Simulation summary

At the LAK on r2SCAN geometries level, an O atom (bonded to 1 In, 1 Ga and 2 Zn; to 1 In, 1 Ga and 1 Zn without the defect; 3.56 Å from the defect) at interstitial H (charge +1; as a hydroxyl; nearest metals Ga at 2.3 Å, Zn at 2.5 Å, Zn at 2.6 Å, Ga at 2.6 Å and Zn at 2.8 Å) in a-InGaZnO₄ cooled at a rate of 270 × 10¹² K/s (remark: such values missed their lab check; a learned potential made the glass; includes a lasting rearrangement of the glass) shows a ¹⁷O NMR quadrupolar coupling parameter C_Q of 1.12 MHz.